First-principles data

[DD-PBE0] La substituting for Hf at the (110) twin boundary in monoclinic HfO2, charge -1, one solute atom per 1.15 nm² (remark: not checked against measurements; no finite-size charge correction): segregation energy from a substitutional site in bulk HfO2 (negative if bound) (most stable site) = -0.79 eV